compound	symmetry	measured	theory	result
TlBi2	Cmmm	-	PBEsol	ρ_calc 11.26 g cm⁻³; electronic density of states at the Fermi level N(EF) 0.48 per eV per atom
BaSn3	P63/mmc	-	r²SCAN+rVV10	α_sol (flat surface) 39 %; −ε1/ε2 at 633 nm 0.00; reflectance at 633 nm 62 %; visible light transmittance of a film 10 nm thick 22 %; variation of reflectance R with polarisation at 633 nm 27 points; middle principal plasma frequency normalised by the highest 0.33
LiNbO3	Pna2_1	LiNbO3 (R3c): smallest direct gap = 3.8 eV (single crystal, optical absorption)	HSE06	calculated smallest direct band-gap energy Eg,dir 4.64 eV
TaCuB4	Amm2	-	r2SCAN	volume per atom 9.6 A^3/atom